NbAu<sub>2</sub>Ag (Cm, no. 8)
functional: r²SCAN+SOC
mean density of states in a window of roughly ±0.4 eV centred on E<sub>F</sub>: 0.579 states/eV per atom